LDA predicts that the (10-10) Mg3Sc3Pd2Au surface [P-62m] (d_slab = 18.7 Å) has a work function of 3.62 eV.
LDA gives a sheet of Ni3GaTe2 [P63/mmc] (2 layers) a work function of 4.36 eV.
HSE06 gives the (010) Y6SiTe3S2 surface [C2/m] (d_slab = 12.2 Å) a work function of 2.65 eV.
r2SCAN gives the (111) L12 ZrPt3 surface [Pm-3m] (d_slab = 9.2 Å) a work function of 5.09 eV.
rev-vdW-DF2 gives the (110) Nb2Sn3 surface [Cmce] (d_slab = 11.2 Å) a work function of 4.52 eV.
LDA gives the (110) MnAuCuAl surface [F-43m] (d_slab = 6.5 Å) a work function of 4.71 eV.
HISS predicts that the (100) LaFeSi3 surface [I4mm] (d_slab = 4.1 Å) has a work function of 3.71 eV.
HSE06 predicts that the (10-10) Mg5In surface [R32] (d_slab = 4.7 Å) has a work function of 3.71 eV.